Calculated properties

Formula & Symmetry & Case & experiment & Functional & Remark & Result \\
\hline
davemaoite (CaSiO3) & No. 221 & (001)-plane biaxial strain: -2.25% & - & WC & - & calculated band gap E_g 3.96 eV \\
monoclinic AuCu3Sn4 intermetallic & No. 12 & (100)-plane biaxial strain: -1.6% & - & PET-MAD-S 1.6 (machine-learned potential) & - & volume per atom 19.4 A^3/atom \\
hexagonal V2Mn3Au intermetallic & No. 194 & - & - & MACE-MPA-0 (machine-learned potential) & - & lowest zone-center optical phonon frequency (negative if imaginary) 33.16 cm^-1 \\
tetragonal SrCaNi8Sn4 intermetallic & No. 97 & - & - & LDA (VWN) & - & calculated band gap E_g 0.00 eV \\
hexagonal AuZn5 intermetallic & No. 189 & - & - & SCAN & - & N(E) within ~0.2 eV of E_F 0.155 states/eV per atom \\
orthorhombic Au3In2 intermetallic & No. 70 & - & - & rSCAN & doubtful: it includes the strain energy of another functional's geometry & enthalpy of formation -0.13 eV per atom \\
rhombohedral VNi2Si3 (vanadium nickel silicide) & No. 160 & - & - & PET-OMat-S (machine-learned potential) & - & volume per atom 13.5 A^3/atom \\
cubic BaZrO3 & No. 221 & (110)-plane biaxial strain: -1% & - & TM & - & energy difference ΔE with respect to the unstrained lattice 3.282 meV/atom; average in-plane stress (σ_xx + σ_yy)/2 (tensile > 0) -3.324 GPa \\
K2TaNbO6 & Cm & - & - & r2SCAN & - & cell parameter a 5.675 Å; lattice constant b 5.665 Å; lattice constant c 7.995 Å; volumetric mass density 5.789 g cm⁻³; average nearest-neighbor distance 2.090 Å; angle β between the conventional lattice vectors a and c 90.08 deg \\
Pb2SeTe & - & freestanding sheet & - & HSE06 & doubtful & ionization potential (IP) 4.62 eV \\
R-Nb2O5 & C2/m & +2.4% uniaxial strain along [001] & Nb2O5 (α): electron mass 4 m_e (oxygen-deficient, n-type, Seebeck effect) & PBEsol & - & electron effective mass 0.72 m₀ \\
monoclinic Cd3Zn3SeTe5 & No. 10 & at 4.5 GPa & - & r2SCAN & - & N(E) within ~0.4 eV of E_F 0.326 states/eV per atom \\